According to r2SCAN+rVV10 with HSE06 band edges, monoclinic Ga2O3(100) on cubic C(111) has a valence band offset ΔEv (positive if lower in C) of -2.30 eV and a conduction band offset ΔEc (positive if lower in C) of -3.43 eV. When C on Ga2O3 (β) is measured, the Schottky barrier for electrons is 1.5 eV (single crystal, (-201) face, graphitic carbon contact, after annealing at 595 K in N2, I-V). At the r2SCAN+rVV10 with HSE06 band edges level, rhombohedral Ba2PCl(01-12) on hexagonal MoTe2(0001), fit 2 shows a valence band offset ΔEv (positive if lower in MoTe2) of 0.609 eV and a conduction band offset ΔEc (positive if lower in MoTe2) of 1.22 eV. At the r2SCAN+rVV10 with HSE06 band edges level, Fm-3m PbTe(100) on I-42m Cu2CdSnTe4(001) shows a valence band offset ΔEv (positive if lower in Cu2CdSnTe4) of -0.0138 eV and a conduction band offset ΔEc (positive if lower in Cu2CdSnTe4) of -0.141 eV. At the r2SCAN+rVV10 with HSE06 band edges level, P42/nmc ZrO2(100) on Pa-3 RuTe2(110) shows a valence band offset ΔEv (positive if lower in RuTe2) of -2.45 eV and a conduction band offset ΔEc (positive if lower in RuTe2) of 2.54 eV. At the r2SCAN+rVV10 with HSE06 band edges level, monoclinic MgWO4(010) on monoclinic ScTaO4(010) shows a valence band offset ΔEv (positive if lower in ScTaO4) of -0.479 eV and a conduction band offset ΔEc (positive if lower in ScTaO4) of -1.46 eV. At the r2SCAN+rVV10 with HSE06 band edges level, tetragonal AlInAs2(100) [zincblende (110)] on monoclinic La2SiO5(10-1) shows a valence band offset ΔEv (positive if lower in La2SiO5) of 3.23 eV and a conduction band offset ΔEc (positive if lower in La2SiO5) of -1.61 eV. According to r2SCAN+rVV10 with HSE06 band edges, Cmcm TlI(010) on P63/mmc MoSe2(0001) has a valence band offset ΔEv (positive if lower in MoSe2) of 0.0525 eV and a conduction band offset ΔEc (positive if lower in MoSe2) of 0.901 eV. At the r2SCAN+rVV10 with HSE06 band edges level, rhombohedral KTbS2(10-14) on trigonal SiO2(10-10) (remark: 4f levels left out) shows a valence band offset ΔEv (positive if lower in SiO2) of 2.50 eV and a conduction band offset ΔEc (positive if lower in SiO2) of -2.23 eV. According to r2SCAN+rVV10 with HSE06 band edges, cubic ScPdSb(110) on cubic Si(110) has a valence band offset ΔEv (positive if lower in Si) of 0.597 eV and a conduction band offset ΔEc (positive if lower in Si) of -0.119 eV. At the r2SCAN+rVV10 with HSE06 band edges level, rhombohedral RbIO3(11-20) on trigonal MgBr2(0001) shows a valence band offset ΔEv (positive if lower in MgBr2) of 1.55 eV and a conduction band offset ΔEc (positive if lower in MgBr2) of -0.318 eV. According to r2SCAN+rVV10 with HSE06 band edges, orthorhombic GdAlO3(001) on cubic Si(110) (remark: 4f levels left out) has a valence band offset ΔEv (positive if lower in Si) of -4.33 eV and a conduction band offset ΔEc (positive if lower in Si) of 1.39 eV. Experiment gives the interface of Si with GdAlO3 (hexagonal) a conduction band offset of 2.1 eV (GdAlO3's edge is the higher, film, internal photoemission). At the r2SCAN+rVV10 with HSE06 band edges level, rhombohedral SnSb2Te4(0001) on rhombohedral CaPtF6(01-12) shows a valence band offset ΔEv (positive if lower in CaPtF6) of 4.10 eV and a conduction band offset ΔEc (positive if lower in CaPtF6) of -0.330 eV.